Computed values

reaction CH3CH(CH)NC(CH3)NCH(CH3)CH3* + O* → CH3CH(CH)NC(CH3)NCH(CH2)CH3* + OH* on the Co(0001) surface / harmonic transition-state theory on r2SCAN+rVV10//rev-vdW-DF2 (remark: the same calculation in rev-vdW-DF2 missed its lab check on barriers; its magnetic state may differ from rev-vdW-DF2's) / 200 °C forward rate constant per site at unit coverages, log10(k/s⁻¹) 2.1 / 300 °C forward rate constant per site at unit coverages, log10(k/s⁻¹) 4.0 / 400 °C forward rate constant per site at unit coverages, log10(k/s⁻¹) 5.2 / log10 of the reverse reaction rate per site in s⁻¹ at unit coverages and 300 °C 4.2
the reaction cyclo[C(CH2CH3)CH2CH2CH2CH]* → cyclo[C(CH2CH3)CH2CH2CHCH]* + H* on Si-terminated CoSi2(111) / harmonic transition-state theory on rev-vdW-DF2 (remark: this method missed its lab check on barriers) / decadic logarithm of the forward rate coefficient in s⁻¹ at 200 °C 4.9 / decadic logarithm of the forward rate coefficient in s⁻¹ at 300 °C 6.2 / decadic logarithm of the forward rate coefficient in s⁻¹ at 400 °C 7.1 / log10 of the reverse reaction rate per site in s⁻¹ at unit coverages and 300 °C 5.2 / base-10 logarithm of the reactive sticking coefficient at 300 °C -4.8
elementary step Ni(CO)4* → Ni(CO)3* + CO* on the Ni/Si termination of NiSi(111) in the presence of 5.2 preadsorbed Si atoms/nm², surface cell area 1.16 nm² / harmonic transition-state theory on rev-vdW-DF2 (remark: this method missed its lab check on clean surfaces' barriers; the surface itself rearranges; an adsorbed state may be short-lived; the barrier may be far too high, as the top wasn't joined to the reactant; no saddle, as the path falls straight to the products) / decadic logarithm of the forward rate coefficient in s⁻¹ at 200 °C 11.7 / decadic logarithm of the forward rate coefficient in s⁻¹ at 300 °C 12.4 / decadic logarithm of the forward rate coefficient in s⁻¹ at 400 °C 12.8
the reaction MoCp(CO)2(NO)* → MoCp(CO)(NO)* + CO* on Mo(110) precovered with 1.7 (Cp) per nm², 1.75 nm² cell / harmonic transition-state theory on optB88-vdW//rev-vdW-DF2 (remark: the same calculation in rev-vdW-DF2 missed its lab check on clean surfaces' barriers; an adsorbed state may be short-lived; it may split as it lands; may be too fast, as any rise to the separated fragments isn't counted) / decadic logarithm of the forward rate coefficient in s⁻¹ at 200 °C 7.9 / decadic logarithm of the forward rate coefficient in s⁻¹ at 300 °C 8.8 / decadic logarithm of the forward rate coefficient in s⁻¹ at 400 °C 9.5